Calculated properties

InSr3 (No. 123) was studied in PET-OMAD-S (machine-learned potential) (remark: without LO-TO splitting), where its highest zone-center phonon equals 102 cm⁻¹. Within DFT-PBEsol, ZnHg2SeTe2 (P3m1) is found to have a volume of 30.4 Å³ per atom. Sr3BaTe4 (No. 123) was studied in DFT (r2SCAN), where its hole mass (harmonic mean over directions) equals 0.396 m_e. Al2In3SbAs4 (No. 160) was studied in hybrid DFT (HSE06), where its formation energy equals -0.38 eV per atom.